Calculated properties

Within DFT-r2SCAN, an In atom (bonded to 6 O; to 5 O without the defect; 2.81 Å from the defect) at interstitial H (charge -1; as a hydroxyl; nearest metals In at 2.5 Å, In at 2.5 Å, In at 2.8 Å, Zn at 2.8 Å and In at 3.0 Å) in amorphous phase of InGaZnO4 (270 K/ps quench) (remark: such values missed their lab check, which had only other elements; a learned potential made the glass; metals trap two of the electrons, and in HSE06 such forms are almost never as stable as charge +1) is found to have a quadrupole coupling constant C_Q of ¹¹⁵In of 205 MHz and an asymmetry ηQ of the quadrupole coupling tensor of 0.40.
Within PW6B95-D3(BJ)//ωB97X-D3(BJ), the gas-phase reaction Hf(N(CH3)2)3Cp + SiH3NHSiH3 → Hf(N(SiH3)2)(N(CH3)2)3 + CpH (second reactant: a molecular model of an imide bridge; surface modeled: silicon nitride) (remark: not checked against measurements) is found to have a H(TS) − H(separated reactants) at 298 K on the singlet (S = 0) surface of 92.2 kJ/mol.
TS2 for Si–N bond cleavage in Si(NH2)F2–N(SiH3)2 (silicon nitride cluster model) by HF2⁻ in water (3 further explicit waters, etchant at 1 mol/L, associative path; at this point: 2 H transfers) was studied in ωB97M-V/SMD//B3LYP-D4, where its Wiberg bond index of the Si–N bond to the leaving group equals 0.74, its IAO-derived charge of the silicon center equals 1.93 e and its net atomic charge of the leaving N from IAO population analysis equals -1.32 e.
Within transition-state theory on optB88-vdW//r2SCAN+rVV10, the reaction Ru(EtCp)2 → C14H17Ru* + H* (by C-H scission; Ru(EtCp)2 = bis(ethylcyclopentadienyl)ruthenium) at a full inhibitor layer of methanesulfonic acid (bound by MeSO3H → CH3SO3* + ½ H2; 5.7 per nm²), less one molecule per cell, on clean Ru(0001) surface (surface cell area 1.57 nm², p = 10 Pa) (remark: not checked against measurements; assumes that the H is carried off; with estimated vibrations) is found to have a log10 of the net turnover frequency in s⁻¹ at 150 °C, neglecting competing reactions of -7.5, a log10 of the net turnover frequency in s⁻¹ at 250 °C, neglecting competing reactions of -6.3 and a log10 of the net turnover frequency in s⁻¹ at 350 °C, neglecting competing reactions of -5.5.
Within DFT-r2SCAN, an isolated Ru atom dissolved in a-SiOₓ of composition x = 1.5 (charge state +2, EF at midgap, averaged over the lowest-energy site of each cell) (remark: not checked against measurements; the glass is a bond-switching model; the glass settled further in some cells) is found to have a solution energy referenced to bulk Ru of 4.50 eV and a solution energy referenced to the isolated Ru atom of -1.77 eV.
The reaction N-H* + SiH3Me → N-SiH2Me* + H2 (SiH3Me = methylsilane) on amorphous Si3N4 with surface densities of 4.3 NH2 and 4.3 NH per nm² (slab cell with a surface area of 1.16 nm²) was studied in r2SCAN+rVV10 (remark: its edge-sharing tetrahedra may be unusually reactive; one patch of a glass that a learned potential made; the slab has a lower form), where its bond distance of the new Si-N bond in the final state equals 1.72 Å and its bond distance of the new H-N bond in the final state equals 1.01 Å.
Within scalar-relativistic CCSD(T), a single gas-phase pair of neutral Ar and Cd atoms (lowest state identified, atoms colliding head-on, vs. initial relative kinetic energy) (remark: not checked against measurements) is found to have a distance of closest approach r0 at E = 1 eV of 2.453 Å, a distance of closest approach r0 at E = 3 eV of 2.080 Å, a distance of closest approach r0 at E = 10 eV of 1.707 Å, a distance of closest approach r0 at E = 30 eV of 1.396 Å, a distance of closest approach r0 at E = 100 eV of 1.071 Å and a distance of closest approach r0 at E = 300 eV of 0.817 Å.
Within DD-RSH-CAM, the P_{O} defect in periclase (magnesium oxide) (remark: an unsure finite-size correction; the host's gap may be too wide; this method missed its lab check) is found to have a transition level ε(5+/3+) measured from the VBM of 3.19 eV and a transition level ε(5+/3+) measured down from the CBM of 5.34 eV.